Sc2Ni (space group Fd-3m), temperature: 300
functional: self-consistent phonons (a learned potential corrected by r²SCAN, on DFT's structure as the potential relaxed it when warm)
static ω_min in the supercell (SCPH, r2SCAN-corrected ML potential, T = 300 K): 23 1/cm
static ω of the softest cell-doubling phonon (T = 300 K, SCPH, r²SCAN-corrected ML potential): 23 1/cm
static frequency of the lowest Γ-point optical phonon at 300 K from SCPH with an r2SCAN-corrected potential: 31 1/cm
σ^A (300 K, SCPH, r²SCAN-corrected MLIP, incl. zero-point motion): 0.23
SCPH volume V at T = 300 K with an interatomic potential corrected to the r2SCAN level: 18.51 Å³/atom
vibrational free energy F_vib at T = 300 K (SCPH, r²SCAN-corrected ML potential): -22.8 meV/atom